DFT results

At the r²SCAN + spin-orbit coupling level, InMgY (P-62m, #189) (crystal structure from r2SCAN) shows a mean Fermi velocity v_F of 4.71 ×10⁵ m/s.
At the LAK level, In2Ir (Fddd, #70) (r2SCAN-relaxed structure, a < b < c) shows a mean Fermi velocity v_F of 6.14 ×10⁵ m/s.
At the r2SCAN level, In4PbBi3 (I4/mcm) (r2SCAN structure) (remark: without dispersion, so weakly bound layers or chains may lie too far apart) shows a mean Fermi velocity v_F of 6.94 ×10⁵ m/s.
At the LAK level, Ag2ScAl (Fm-3m) (r2SCAN structure) shows a mean Fermi velocity v_F of 6.62 ×10⁵ m/s.
According to r²SCAN + spin-orbit coupling, PbPdY (P-62m, #189) (crystal structure from r2SCAN) has a mean Fermi velocity v_F of 4.86 ×10⁵ m/s.
At the r2SCAN level, TlLi2 (Cmcm, #63) (r²SCAN geometry, a < c < b setting) shows a mean Fermi velocity v_F of 9.57 ×10⁵ m/s.
At the PBEsol level, SrRu4Sb12 (Im-3) (r2SCAN structure) shows a mean Fermi velocity v_F of 2.83 ×10⁵ m/s.
At the LAK level, Ru2CsAs2 (I4/mmm, #139) (crystal structure from r2SCAN) shows a mean Fermi velocity v_F of 4.11 ×10⁵ m/s.
According to LAK, C15 LaPt2 (Fd-3m) (r2SCAN structure) has a mean Fermi velocity v_F of 5.14 ×10⁵ m/s.
According to PBEsol, HfSb (P213) (r2SCAN structure) has a mean Fermi velocity v_F of 5.84 ×10⁵ m/s.
At the LAK level, Al2Au2Sr (P4/nmm, #129) (crystal structure from r2SCAN) shows a mean Fermi velocity v_F of 7.18 ×10⁵ m/s.
According to r²SCAN + spin-orbit coupling, CsCl-type RhMg (Pm-3m, #221) (crystal structure from r2SCAN) has a mean Fermi velocity v_F of 8.05 ×10⁵ m/s.
According to r2SCAN, PdYSi (Pmmn, #59) (r²SCAN geometry, a < c < b setting) has a mean Fermi velocity v_F of 5.21 ×10⁵ m/s.
At the r²SCAN + spin-orbit coupling level, Al3Ru2 (I4/mmm, #139) (crystal structure from r2SCAN) shows a mean Fermi velocity v_F of 6.54 ×10⁵ m/s.
At the LAK level, TaSnS2 (P63/mmc, #194) (crystal structure from r2SCAN) shows a mean Fermi velocity v_F of 9.62 ×10⁵ m/s.
At the LAK level, L12 AgPt3 (Pm-3m, #221) (crystal structure from r2SCAN) shows a mean Fermi velocity v_F of 6.12 ×10⁵ m/s.
According to PBEsol, Bi2Te3-type diindium tritelluride (crystal structure from r2SCAN) (remark: without dispersion, so weakly bound layers or chains may lie too far apart) has a mean Fermi velocity v_F of 5.40 ×10⁵ m/s.
At the r²SCAN + spin-orbit coupling level, Rh2YSi2 (I4/mmm, #139) (crystal structure from r2SCAN) shows a mean Fermi velocity v_F of 5.86 ×10⁵ m/s.
According to r²SCAN + spin-orbit coupling, AuAl (P21/m) (r2SCAN structure, axes b < a < c) has a mean Fermi velocity v_F of 11.3 ×10⁵ m/s.
At the r²SCAN + spin-orbit coupling level, Ru7Sc4Ge6 (Im-3m, #229) (crystal structure from r2SCAN) shows a mean Fermi velocity v_F of 2.25 ×10⁵ m/s.
According to r²SCAN + spin-orbit coupling, Ni4HfP2 (P42/mnm, #136) (crystal structure from r2SCAN) has a mean Fermi velocity v_F of 2.77 ×10⁵ m/s.
At the LAK level, MoCo2B4 (Immm) (r2SCAN structure, axes a < b < c) shows a mean Fermi velocity v_F of 4.62 ×10⁵ m/s.
At the r2SCAN level, titanium tin carbide MAX phase (P63/mmc, #194) (crystal structure from r2SCAN) shows a mean Fermi velocity v_F of 5.73 ×10⁵ m/s.
At the HSE06 level, Pt5P2 (C2/c) (r2SCAN structure, axes b < c < a) shows a mean Fermi velocity v_F of 5.62 ×10⁵ m/s.